{"compound": "BiGaO2(CO3)", "space_group": "P21/c", "method": "r2SCAN+rVV10", "formation energy [eV atom⁻¹]": -1.70}
{"compound": "AgMoO5Sc", "space_group": "Pnma", "method": "r²SCAN", "formation energy [eV atom⁻¹]": -2.25}
{"compound": "SiO", "space_group": "P2221", "experiment": "SiO (amorphous): formation enthalpy -103 kcal/mol", "method": "r²SCAN", "formation energy [eV atom⁻¹]": -2.17}
{"compound": "Mn2PtSrTe6", "space_group": "P-3m1", "method": "r²SCAN", "formation energy [eV atom⁻¹]": -0.58}
{"compound": "AgC12Ca8Fe8La12Sb7", "space_group": "Fm-3m", "method": "r²SCAN", "formation energy [eV atom⁻¹]": -0.55}
{"compound": "CoN4TaZn3", "space_group": "Pm", "method": "r²SCAN", "formation energy [eV atom⁻¹]": -0.41}
{"compound": "BeCu2O3", "space_group": "I-4m2", "method": "r2SCAN+U", "formation energy [eV atom⁻¹]": -1.53}
{"compound": "BErH6", "space_group": "Ibam", "method": "r2SCAN+rVV10", "formation energy [eV atom⁻¹]": -0.43}
{"compound": "Cu3Sb4Ti3", "space_group": "P3m1", "method": "r2SCAN+rVV10", "formation energy [eV atom⁻¹]": -0.32}
{"compound": "AuIrO4", "space_group": "P21/c", "method": "r²SCAN", "formation energy [eV atom⁻¹]": -0.48}
{"compound": "Mo2O7Sr", "space_group": "Pa-3", "method": "r²SCAN", "formation energy [eV atom⁻¹]": -2.42}
{"compound": "Mn4N3", "space_group": "Pm-3m", "method": "r²SCAN", "formation energy [eV atom⁻¹]": -0.53}